With ωB97M-V//ωB97X-D3(BJ), we obtain for cleavage of free SbOBr⁺ into SbBr and O with the charge retained on the O fragment (remark: not checked against measurements) an E_diss at 0 K of 8.35 eV. Calculations on interstitial O in amorphous InGaZnO4 of low density (5.24 g/cm³) (at a site where it rests at charge 0 as a peroxide ion, with O bonded to In at 2.15 Å, In at 2.43 Å, and O bonded to In at 2.15 Å, In at 2.23 Å) with HSE06 (relaxed in HSE06) (remark: a learned potential made the glass; not checked against measurements, and a related check on crystals missed; one site in one model; includes a lasting rearrangement of the glass) yield an Ec − ε(0/-1) of 0.71 eV, an Ec − ε(-1/-2) of 1.60 eV, an ε(0/-2) − Ev of 1.50 eV, an ε(0/-1) − Ev of 1.94 eV and an ε(-1/-2) − Ev of 1.05 eV. With r2SCAN meta-GGA, we obtain for 3C-SiC (F-43m) containing 1.5×10²¹ cm⁻³ of substitutional Al_C (3.12% of the C sublattice) (periodic array of neutral dopants, at the undoped r2SCAN lattice, site symmetry -43m) (remark: not checked against measurements) a mean NN distance dNN of Al of 2.199 Å, an off-site displacement of the aluminum atom of 0.00 Å, a total moment μ_tot per dopant of 1 μ_B and an average nearest-neighbor distance of the replaced atom in the undoped crystal of 1.887 Å. With r2SCAN meta-GGA, we obtain for Ta at an interstitial site in 4H-SiC (P6_3mc, hexagonal) (net spin 1 μB at charge 0 and 0 μB at charge -1) (remark: this method missed its lab check) an ε(0/-1) − Ev of 2.34 eV and an Ec − ε(0/-1) of 0.26 eV. With transition-state theory on r2SCAN+rVV10, we obtain for the reaction C6H11O* + H2O → C6H12O + OH* at a full inhibitor layer of 3-hexyne (bound by hexyne + H* → C6H11*; 2.5 per nm²) on OH-terminated amorphous HfO2 (6.7 OH nm⁻²) (1.19 nm² cell, gas at 10 Pa) (remark: this method missed its lab check on layers' densities and losses; one patch of a glass that a learned potential made) a lg(k_des/s⁻¹) for gaseous product desorption, T = 250 °C of 12.6 and a base-10 logarithm of the reactive sticking coefficient, 250 °C of -3.0. Calculations on F at an interstitial site in α-quartz SiO2 (P3_221, trigonal) (charge 0, spin 1/2, about C1 symmetry, nucleus: O with 2 Si at 1.68 to 2.04 Å, with the most spin) with r2SCAN on HSE06 geometries (remark: in a test radical the isotropic part was over 25% off the all-electron value) yield an isotropic hyperfine interaction with the oxygen-17 nucleus of -97.1 MHz and an anisotropic ¹⁷O hyperfine coupling constant b (A∥ = a + 2b) of -119 MHz. Calculations on the reaction Mo((CH3)3CN)2Cl2* + B* → Mo((CH3)3CN)2Cl* + BCl* on Mo(110) with rev-vdW-DF2 (remark: this method missed its lab check; the barrier may be far too high, as the path may not begin at the reactant's lowest pose) yield an activation energy relative to the separately adsorbed reactants of 1.05 eV. With r2SCAN+rVV10, we obtain for the reaction Si-O + H2O → Si-OH + H-O of one molecule with one Si-O bond in vitreous Si2N2O (at one 1.63 Å bond picked for a low transition state, with the attacked Si bonded to 3 O and 1 N, and the leaving O to 2 Si at an angle of 122° to the bond) (remark: this method missed its lab check on reaction energies; a learned potential made the glass; the attacked bond doesn't fully break) a ΔE_rxn (vs. free molecule + empty glass, negative = favourable) of -0.59 eV.